compound; space group; functional; result
La₃TlAs; Cmcm, no. 63; DFT-r2SCAN; "calculated density 6.73 g cm⁻³; formation energy ΔE_cp relative to the most competing phases 54 meV atom⁻¹; E_coh per atom 4.29 eV per atom; total density of states (TDOS) at E_F 0.76 per eV per atom"
La(AsF₆)F₂; C2/c, no. 15; DFT-r2SCAN; "calculated density 3.31 g cm⁻³; E_coh per atom 4.50 eV per atom"
BaLaPS; P4/nmm, no. 129; r2SCAN+rVV10; "calculated density 4.70 g cm⁻³; formation energy ΔE_cp relative to the most competing phases 51 meV atom⁻¹; E_coh per atom 5.35 eV per atom"
PaCl4F; Cc; r2SCAN+rVV10; "calculated density 3.81 g cm⁻³; formation energy ΔE_cp relative to the most competing phases 1 meV atom⁻¹; E_coh per atom 4.69 eV per atom"
CsNiPdF5; Imma; r2SCAN+U; "calculated density 5.07 g cm⁻³; formation energy ΔE_cp relative to the most competing phases -1 meV atom⁻¹"
Ta4Cu3Al3Si2; Amm2; DFT-PBE; "calculated density 10.12 g cm⁻³; E_coh per atom 5.55 eV per atom; total density of states (TDOS) at E_F 0.22 per eV per atom"
Mg3Rh; Cmcm; DFT-r2SCAN; "calculated density 3.95 g cm⁻³; formation energy ΔE_cp relative to the most competing phases 33 meV atom⁻¹; E_coh per atom 2.95 eV per atom; total density of states (TDOS) at E_F 0.32 per eV per atom"
Sr₂OI₂; Ibam, no. 72; DFT-r2SCAN; "calculated density 4.60 g cm⁻³; formation energy ΔE_cp relative to the most competing phases -18 meV atom⁻¹; E_coh per atom 4.19 eV per atom"
Hf4GeSb7; Pm; DFT-r2SCAN; "calculated density 9.82 g cm⁻³; formation energy ΔE_cp relative to the most competing phases 6 meV atom⁻¹; E_coh per atom 4.40 eV per atom; total density of states (TDOS) at E_F 0.29 per eV per atom"
NaLiNi2F6; R3; r2SCAN+U; "calculated density 3.97 g cm⁻³; formation energy ΔE_cp relative to the most competing phases 28 meV atom⁻¹"
Ba2LaGaTe5; Cmc21; r2SCAN+rVV10; "calculated density 5.64 g cm⁻³; formation energy ΔE_cp relative to the most competing phases 13 meV atom⁻¹; E_coh per atom 4.27 eV per atom"
natisite-type Li₂VSiO₅; -; DFT-PBE; "calculated density 3.11 g cm⁻³; E_coh per atom 5.68 eV per atom"
LaCu₄Mn₃O₁₂; Im3̄, no. 204; DFT-r2SCAN; "calculated density 6.27 g cm⁻³; formation energy ΔE_cp relative to the most competing phases 140 meV atom⁻¹; E_coh per atom 4.73 eV per atom"
AcCl₂F; P6₃/mmc, no. 194; DFT-r2SCAN; "calculated density 4.98 g cm⁻³; formation energy ΔE_cp relative to the most competing phases 30 meV atom⁻¹; E_coh per atom 5.15 eV per atom"
MnGaSb₂O₆; P1̄, no. 2; r2SCAN+rVV10; "calculated density 5.24 g cm⁻³; formation energy ΔE_cp relative to the most competing phases 41 meV atom⁻¹; E_coh per atom 4.67 eV per atom"
AgTiVS4; Imma; DFT-r2SCAN; "calculated density 4.10 g cm⁻³; formation energy ΔE_cp relative to the most competing phases 10 meV atom⁻¹; E_coh per atom 4.54 eV per atom"